Calculated properties

Σ13(320) grain boundary in Cu with S for its roomy atom, in a 2-fold cell
functional: PET-MAD (a learned potential)
segregation energy per defect: -0.293 eV
boundary energy: 0.731 J/m²
excess volume: 0.615 Å

a Σ19(116) grain boundary in W with Cl in hole 1 and Cl for its tight atom
functional: PET-MAD (a learned potential)
segregation energy per defect: -2.76 eV
boundary energy: -0.423 J/m²
excess volume: 1.20 Å

a Σ3(112) grain boundary in Cu with O in hole 1 and O in hole 3
functional: PET-MAD (a learned potential)
segregation energy per defect: -0.861 eV
boundary energy: -1.11 J/m²
excess volume: 0.950 Å

Σ3(111) Cu grain boundary with two vacancies (large-volume site and compressed site, 4-fold supercell)
functional: PET-MAD (a learned potential)
segregation energy per defect: -0.107 eV
excess volume: 0.800 Å

Σ9(114) Mo with C_i at GB sites 1 and 3 plus C_Mo at the tight GB site
functional: PET-MAD (a learned potential)
segregation energy per defect: -1.28 eV
boundary energy: -1.06 J/m²
excess volume: 0.860 Å

Σ27(115) grain boundary in Cu, second form, with C in hole 1 and C for its roomy atom, in a 2-fold cell
functional: PET-MAD (a learned potential)
segregation energy per defect: -0.748 eV
boundary energy: 0.0775 J/m²
excess volume: 0.859 Å

(10-15) grain boundary in Ru with S at interstitial site 1, in a 2-fold supercell
functional: PET-MAD (a learned potential)
segregation energy per defect: -1.93 eV
boundary energy: 1.20 J/m²
excess volume: 0.409 Å

(10-11) ruthenium grain boundary with one atom removed from a large-volume site and one from a small-volume site per 2-fold cell
functional: PET-MAD (a learned potential)
segregation energy per defect: 0.0214 eV
boundary energy: 3.16 J/m²
excess volume: 0.687 Å

P-segregated Σ11(113) GB of Ir (2× cell, interstitial position 1)
functional: PET-MAD (a learned potential)
segregation energy per defect: -0.266 eV
boundary energy: 0.278 J/m²
excess volume: 0.672 Å

Mo Σ9(114) GB + O_i (site 1) + C_i (site 2) + C_Mo (tight site)
functional: PET-MAD (a learned potential)
segregation energy per defect: -1.81 eV
boundary energy: -2.27 J/m²
excess volume: 0.995 Å

a Σ17(410) grain boundary in Co with F in hole 1 and F in hole 3
functional: PET-OMATPES (a learned potential, grain ang: 16, relaxed ang: 12)
segregation energy per defect: -2.50 eV
boundary energy: -1.72 J/m²
excess volume: 1.03 Å

(111) twist boundary (Σ7 CSL) of Ir with Cl solute occupying the large-volume host site
functional: r2SCAN (relaxing)
segregation energy per defect: -1.57 eV
excess volume: 0.521 Å